Calculated properties

Calculations on a near-interface N vacancy complexed with 2 F atoms at Si2N2O/Si(001) (0.2 Å from interface 1 on the Si side) with HSE06 (remark: one site in one model; the defect moves or rebonds away from this site; not checked against measurements) yield a binding energy (positive if bound) relative to 2 separate atoms of interstitial F 3.3 Å into the amorphous Si2N2O (Fermi level at the VBM of Si) of 6.29 eV and a binding energy (positive if bound) relative to 2 separate atoms of interstitial F 3.3 Å into the amorphous Si2N2O (Fermi level at mid-gap of Si) of 5.00 eV.